Simulation summary

When H interstitial near the SiO2–Si(001) interface (depth 0.5 Å in Si (interface 1), bonded to 1 O in charge state +1 and to 1 Si in charge state -1) is calculated with HSE (remark: one site in one model; this method missed its lab check), the Fermi contact coupling of 29Si at the atom carrying the most spin, charge state 0 is -243.3 MHz.
We ran HSE on an O vacancy with added 2 H near the interface of SiO2 on relaxed Si0.5Ge0.5(001) (0.0 Å from interface 1 on the amorphous SiO2 side) (remark: one site in one model; the passivant doesn't stay bonded at the defect; this method missed its lab check) and found that its Fermi contact coupling of 29Si at the atom carrying the most spin, charge state +1 is -297.0 MHz.